compound  system  functional  remark  result
interstitial O at the interfaces of SiO$_2$ with both polar surfaces of 4H-SiC  3.9 Å into a-SiO$_2$ from interface 2 (C-face 4H-SiC(000-1)/SiO$_2$), coordinated by 2 Si in charge state 0, by 2 Si in charge state -2  HSE06  one site in one model; its rebonding leaves an atom further out short of a bond; the defect moves or rebonds away from this site; this method missed its lab check  ΔQ between the relaxed geometries of charge states 0 and -1 1.6 amu^½ Å
(-111)-oriented monoclinic HfO$_2$ with a hydroxylated surface holding 2.3 terminal OH, 2.3 bridged OH and 2.3 H$_2$O per square nanometre  Cl atom (bonded to Hf of the surface; accepting an H bond from O; Cl-surface Hf 2.56 Å) of reacted Si2Cl6 (split into Cl4Si2 (on O) and 2 × Cl (on Hf)), θ = 0.76 nm⁻²  r2SCAN+rVV10  other products may be lower  length of the hydrogen bond accepted from oxygen, measured between H and the acceptor 2.48 Å; height along the surface normal, measured from the adsorbate-free slab's topmost heavy atom 0.6 Å
HfN(001)/Pca2_1-Hf$_{0.5}$Zr$_{0.5}$O$_2$(001)/HfN(001) capacitor under short-circuit boundary conditions  ordered alloy, 8 cation layers thick, HfN (NaCl structure) strained to the film's in-plane lattice, single-domain state, abrupt interfaces, polarization zero at cubic fluorite  PBEsol with a finer k-mesh on r2SCAN+rVV10 geometries  the same calculation in HSE06 missed its lab check; the film became distorted at an interface  Φ$_n$ (P pointing away from the interface) 1.75 eV; electron Schottky barrier height with polarization pointing toward the interface 0.83 eV; hole barrier Φ$_h$ at the interface with negative bound polarization charge 2.28 eV; Schottky barrier for holes Φ$_{Bp}$ (P toward the contact) 3.19 eV
adsorbate-free Ti (0001) facet  C atom (in C5H14NSi; bonded to 2 H and N, and to 3 Ti of the surface) of reacted SiMe3(NMe2) (split into C5H14NSi (on Ti) and H (on Ti)), θ = 0.84 nm⁻²  r2SCAN on r2SCAN+rVV10 geometries  other products may be lower  net Bader charge of the carbon atom in the ground state -0.31 e; Bader charge on core-ionised C, counting the hole's positive charge -0.97 e; Bader electron gain ΔN of the adsorbate in response to core ionization (overestimates the transferred charge) 0.57